Q: What does RPBE//r2SCAN+rVV10 give for the etch step (*O)3Si(OH) + HF(g) + HF(g) → (*O)3SiF + HF(g) + H2O(g) (HF replacing OH, with a second HF as the proton's relay) on amorphous SiO$_{2}$ terminated with free OH groups at 1.4 per nm² (at the Si that starts bonded to O at 1.62, O at 1.63, O at 1.65 and O at 1.66 Å, whose 1.62 Å bond breaks, 1.45 nm² cell) (remark: r2SCAN+rVV10 missed its lab check on barriers; a higher saddle may lie on the way; one patch of a glass that a learned potential made; one site of one small amorphous model; the barrier may be largely the molecule's release from another site; the surface is metastable, as it has a lower form)?
A: The activation energy from the adsorbed state is 0.99 eV, the saddle-point energy relative to the separated-reactant asymptote is 0.33 eV and the energy barrier for the back reaction from the adsorbed product complex is 0.82 eV.